{"compound": "RuAl", "space_group": "Pm-3m", "system": "Pt on Ru's site at the antiphase boundary on (110), with a shift of 1/2[1-11], after sliding sideways from the ideal structure", "method": "r2SCAN", "distance from Pt to its nearest atom (on the site nearest the fault plane) [Å]": 2.577, "distance from Pt to its nearest atom (far from the fault) [Å]": 2.627, "relaxation volume (far from the fault) [Å³]": 1.0}
{"compound": "cubic rhodium", "space_group": "Fm-3m", "system": "Pt on Rh's site at the 1/2⟨110⟩ 60° dislocation, b = 1/2⟨110⟩, ξ ∥ ⟨110⟩, (111) glide plane, defect repeated periodically every 8.0 Å along the line", "method": "PBEsol", "distance from Pt to its nearest atom (in the bulk) [Å]": 2.69, "Löwdin charge of Pt (in the bulk) [e]": 0.30}